{"formula": "the reaction Al(iPr-amd)Cl* → Al(iPr-amd)* + Cl* on Al/Cu-terminated η2-CuAl(001) (axes b < c < a)", "case": "iPr-amd: N,N'-diisopropylacetamidinate", "xc": "rev-vdW-DF2", "length of the breaking Al-Cl bond in the transition state [Å]": 3.15, "magnitude of the imaginary frequency at the transition state in the rigid-slab approximation [cm-1]": 50, "net QTAIM charge on the adsorbate in the transition state [e]": -1.04, "ZPE correction to E_a,fwd [eV]": 0.00}